tetragonal Pd$_2$Pt$_3$ intermetallic (I4/mmm, tetragonal) was studied in SevenNet-0 (machine-learned potential) (remark: without LO-TO splitting), where its highest phonon wavenumber at q = 0 (without LO–TO splitting) equals 158 1/cm.
tetragonal NaCsSe (sodium cesium selenide) (P4/nmm, tetragonal) was studied in WC (remark: without LO-TO splitting), where its highest phonon wavenumber at q = 0 (without LO–TO splitting) equals 195 1/cm.
Within PET-OMat-S (machine-learned potential), cubic TiCo intermetallic (Pm$\bar{3}$m, cubic) (biaxially strained by +1.5% in the (001) plane) (remark: without LO-TO splitting) is found to have a highest phonon wavenumber at q = 0 (without LO–TO splitting) of 212 1/cm.
Within PBE, rhombohedral ZrSiC$_2$ (R3m, rhombohedral) (remark: without LO-TO splitting) is found to have a highest phonon wavenumber at q = 0 (without LO–TO splitting) of 748 1/cm.